Computed values

gaseous IrHCl2
functional: ωB97M-V//PBE0-D3(BJ)
spin multiplicity of the ground state: 3

a free-standing (-111) film of 6 cation layers cut from monoclinic (P21/c) HfO2, 2×1 cell, bare, doped with 2 Al for Hf and 1 O vacancy per 87 Å² cell, dopants in the middle layers
functional: r2SCAN+rVV10
remark: not checked against measurements; the k-mesh can miss a band edge
depth of the valence band maximum below the higher of the two surface vacuum levels: 6.85 eV
ionization energy of the surface with the lower vacuum level: 6.82 eV
electron affinity referenced to the higher of the slab's two vacuum levels: 2.65 eV
electron affinity (EA) on the lower-vacuum-level side: 2.62 eV
calculated electronic band gap (counting any surface states): 4.20 eV

tetragonal (P42/nmc) Hf0.5Zr0.5O2 with Lu on 6.25% of the cation sites and compensating vacancies on 1.56% of the O sites, clamped to the polar phase's (111) plane at +2% biaxial strain, in its own lowest orientation, one quasi-random Hf15Zr15Lu2O63 cell
functional: r2SCAN+rVV10
remark: the tetragonal cell is distorted, and is tetragonal only on average
crystal density: 8.245 g/cm3
effective polar phonon frequency ω_eff: 223 cm^-1

Σ51 (1 1 10)[1-10] symmetric tilt grain boundary in bcc W
functional: r²SCAN
remark: this method missed its lab check
specific grain boundary energy: 2.299 J m⁻²
areal excess volume: 0.22 angstrom

silicon–tungsten neutral-atom pair in isolation, lowest-lying state found, measured from the free-atom dissociation limit
functional: scalar-relativistic Hartree-Fock
remark: not checked against measurements; lacks spin-orbit coupling, which matters here
E_int at R = 0.9 Å: 191.9 eV
E_int at R = 1 Å: 123.4 eV
E_int at R = 1.1 Å: 79.60 eV
E_int at R = 1.2 Å: 51.92 eV
E_int at R = 1.3 Å: 33.73 eV
E_int at R = 1.4 Å: 22.03 eV

an adlayer of Al(CH3) on Al-terminated RuAl(100), 1.07 nm² cell
functional: rev-vdW-DF2
remark: not checked against measurements; lies above a mixture of thinner and denser layers in rev-vdW-DF2
mean reaction energy per adsorbate for forming the adlayer from Al(s), CH4(g) and H2(g), at 1.9 nm⁻²: 0.39 eV
mean reaction energy per adsorbate for forming the adlayer from Al(s), CH4(g) and H2(g), at 2.8 nm⁻²: 0.34 eV
mean reaction energy per adsorbate for forming the adlayer from Al(s), CH4(g) and H2(g), at 3.7 nm⁻²: 0.32 eV
mean reaction energy per adsorbate for forming the adlayer from Al(s), CH4(g) and H2(g), at 5.6 nm⁻²: 0.29 eV

amorphous In-Ga-Zn oxide (In:Ga:Zn = 1:1:2), O atom (bonded to 2 In, 1 Ga and 1 Zn; 2.70 Å from the defect) at an O vacancy (charge 0; the missing O was bonded to 2 In and 1 Ga; nearest metals In at 2.0 Å, In at 2.4 Å, Ga at 2.6 Å, Zn at 3.1 Å and In at 3.8 Å)
functional: LAK on r2SCAN geometries
remark: such values missed their lab check; a learned potential made the glass
nuclear quadrupole coupling constant C_Q of ¹⁷O: 2.20 MHz

reaction H2* + Cl* → HCl* + H* on Ru/Si-terminated CsCl-type RuSi(110)
functional: harmonic transition-state theory on r2SCAN+rVV10//rev-vdW-DF2
remark: the same calculation in rev-vdW-DF2 missed its lab check on barriers
log10 of the forward rate constant in site⁻¹ s⁻¹ at 200 °C and unit coverages: 4.4
log10 of the forward rate constant in site⁻¹ s⁻¹ at 300 °C and unit coverages: 5.8
log10 of the forward rate constant in site⁻¹ s⁻¹ at 400 °C and unit coverages: 6.8
log10 of the reverse rate constant in s⁻¹ at 300 °C, per site at unit coverages: 10.7